Calculated properties

Compound & Space group & System & Functional & Average nearest-neighbor distance [Å] & Slab thickness between the outermost nuclei [Å] & Minimum distance between any two atoms [Å] \\
\hline
As2 Rh2 Y1 & No. 129 & (100) face, 8.3 Å film & r2SCAN & 2.528 & 7.111 & 2.344 \\
Cu8 Sn1 & No. 139 & (100) face, 7.8 Å film & r2SCAN & 2.446 & 6.250 & 2.364 \\
TlSbF$_6$ (thallium hexafluoroantimonate) & No. 12 & (100) face, 15.3 Å film & PBEsol & 2.016 & 15.11 & 1.879 \\
Nb1 Pd1 Ti2 & No. 123 & (110) face, 11.2 Å film & r2SCAN & 2.703 & 8.950 & 2.640 \\